First-principles data

LDA predicts that BaZnAgGe2 (I-4m2) (remark: doubtful: it includes the strain energy of another functional's geometry) has an E_form of -0.40 eV atom⁻¹. HSE06 predicts that Rb2PI5 (I4mm) has an E_form of -0.91 eV atom⁻¹. r2SCAN+D3(BJ)-ATM predicts that Cd5S2SeTe2 (R3m, No. 160) has an E_form of -0.67 eV atom⁻¹. PET-OMAD-S+D3(BJ) (machine-learned potential) gives Zn2Al2Se3Te2 (P-3m1) an E_form of -0.42 eV atom⁻¹. rVV10 predicts that Ir2TaB4 (Immm, No. 71) (remark: doubtful: it includes the strain energy of another functional's geometry) has an E_form of -0.27 eV atom⁻¹. rev-vdW-DF2 predicts that Au4SnGe3As4 (P1) (remark: doubtful: it includes the strain energy of another functional's geometry) has an E_form of -0.02 eV atom⁻¹. BEEF-vdW gives AgCa2As (Fm-3m, No. 225) an E_form of -0.74 eV atom⁻¹. HSE06 predicts that OsNi5 (Cmmm) has an E_form of 0.33 eV atom⁻¹. PBEsol gives AgLaF4 (P4/mmm) an E_form of -3.04 eV atom⁻¹. PBEsol predicts that CuZn2CoMg2 (C2/m, No. 12) has an E_form of -0.14 eV atom⁻¹. SevenNet-l3i5 (machine-learned potential) predicts that Fe4PdPt3 (C222) has an E_form of -0.16 eV atom⁻¹. LDA predicts that SnMgPbTe3 (Imm2, No. 44) (remark: doubtful: it includes the strain energy of another functional's geometry) has an E_form of -0.47 eV atom⁻¹.